Simulation summary

amorphous Sm₀.₉Al₀.₁O₁.₀₉N₀.₂₇ gate dielectric on gallium arsenide
functional: r2SCAN with hybrid band edges
remark: a learned potential made the glass; this method failed its lab check; 4f levels left out
electron barrier: 1.511 eV
hole barrier: 1.001 eV

HfIr₃(100) on SrCuAs(10-10)
functional: r2SCAN+rVV10 with HSE06 band edges
remark: this method failed a lab check: a barrier's change between two metals on one substrate
electron barrier: 0.63 eV
hole barrier: -0.10 eV

molybdenum phosphide (10-10) on tellurium dioxide (110)
functional: r2SCAN+rVV10 with HSE06 band edges
remark: this method failed a lab check: a barrier's change between two metals on one substrate
electron barrier: 2.54 eV
hole barrier: 1.58 eV

AuGa contact on indium phosphide (110)
functional: r2SCAN with HSE06 band edges
remark: this method failed its lab check
electron barrier: 0.45 eV
hole barrier: 0.88 eV

nickel antimonide (0001) on yttrium fluorosulfide (0001)
functional: r2SCAN+rVV10 with HSE06 band edges
remark: this method failed a lab check: a barrier's change between two metals on one substrate
electron barrier: 0.79 eV
hole barrier: 2.74 eV

aluminum fluoride (11−20) (rhombohedral trifluoride type)/cobalt(0001) interface
functional: r2SCAN+rVV10 with HSE06 band edges
electron barrier: 2.00 eV

Ti₂Pd contact on AlGaAs₂(110)
functional: r2SCAN with HSE06 band edges
remark: this method failed its lab check
electron barrier: 0.79 eV
hole barrier: 0.95 eV

hafnium dihydride (112) on indium oxide (100)
functional: r2SCAN+rVV10 with HSE06 band edges
remark: this method failed a lab check: a barrier's change between two metals on one substrate
electron barrier: -0.73 eV
hole barrier: 3.33 eV